Simulation summary

At the r²SCAN with HSE06's opening level, amorphous SiO2/largely crystalline HfO2 with an oxide layer of 75% W and 25% Mo (remark: a learned potential made the glass) shows a calculated slab band-gap energy of 3.357 eV.
At the a dielectric-dependent hybrid with spin–orbit coupling level, β-AlₓIn₁₋ₓGaO₃ (x = 0.5)/β-(AlₓGa₁₋ₓ)₂O₃ (x = 0.125) grown on β-Ga₂O₃(001) shows a ΔEc (β-Al₀.₂₅Ga₁.₇₅O₃ relative to β-Al₀.₅In₀.₅GaO₃) of 0.221 eV, a calculated Eg(β-Al₀.₅In₀.₅GaO₃) of 4.815 eV and a calculated Eg(β-Al₀.₂₅Ga₁.₇₅O₃) of 5.231 eV.